* monoclinic Ti8Ir2Ga (C2/m, monoclinic): PBEsol θ_D from the mean sound velocity 351.4 K
* monoclinic MgLi2SiSTe3 (Cm, monoclinic): PBEsol θ_D from the mean sound velocity 199.0 K
* monoclinic Zr6C5 (C2/m, monoclinic): PBEsol θ_D from the mean sound velocity 648.6 K
* orthorhombic Au5Cu6Zn (Immm, orthorhombic): PBEsol θ_D from the mean sound velocity 226.4 K
* Ge2N2S (Cmc21): SevenNet-0 (machine-learned potential) θ_D from the mean sound velocity 396.7 K
* orthorhombic Sc6Ir5Pt (Cmmm, orthorhombic): PBEsol θ_D from the mean sound velocity 327.1 K
* rhombohedral Pd3Pt3Pb14 (R3m, rhombohedral): PET-OMAD-S (machine-learned potential) θ_D from the mean sound velocity 112.7 K
* Cs3KTa3BiO12 (R-3m): MACE-MPA-0 (machine-learned potential) θ_D from the mean sound velocity 441.9 K
* orthorhombic TaNbAu4 (Cmmm, orthorhombic): PET-OMat-S (machine-learned potential) θ_D from the mean sound velocity 252.6 K
* orthorhombic barium hafnium sulfide (BaHfS3) (Cmcm, orthorhombic): PBEsol θ_D from the mean sound velocity 238.6 K
* orthorhombic In2BiSe4 (Imma, orthorhombic): SevenNet-0 (machine-learned potential) θ_D from the mean sound velocity 124.0 K
* monoclinic silver metaborate (AgBO2) (C2/c, monoclinic): rev-vdW-DF2 θ_D from the mean sound velocity 319.5 K
* orthorhombic Ca2MnO3 (Immm, orthorhombic): PBEsol θ_D from the mean sound velocity 564.6 K
* orthorhombic La4PtCu3 (Pmm2, orthorhombic): r2SCAN θ_D from the mean sound velocity 135.7 K
* Ga2PSb (Pmc21): MACE-MPA-0 (machine-learned potential) θ_D from the mean sound velocity 310.2 K
* orthorhombic SrGaSb (Pnma, orthorhombic): PBEsol θ_D from the mean sound velocity 199.8 K
* trigonal Pt4Cu3AgBi8 (P-3m1, trigonal): PET-MAD-S 1.6 (machine-learned potential) θ_D from the mean sound velocity 172.8 K
* SrY2F8 (C2): PBEsol θ_D from the mean sound velocity 396.5 K
* Sr6N2OF3 (C2/m): PBEsol θ_D from the mean sound velocity 336.1 K
* BaPtZn3 (Cmc21): PBEsol θ_D from the mean sound velocity 160.0 K
* orthorhombic CdZn3S3Te (Imm2, orthorhombic): PET-OMat-S (machine-learned potential) θ_D from the mean sound velocity 264.1 K
* Nb2Te3 (P21/m): PBEsol θ_D from the mean sound velocity 270.2 K
* tetragonal Ti2Pd2InBi (I-42d, tetragonal): PBEsol θ_D from the mean sound velocity 272.5 K
* Ba2SrZn3O6 (C2): HSE06 θ_D from the mean sound velocity 337.6 K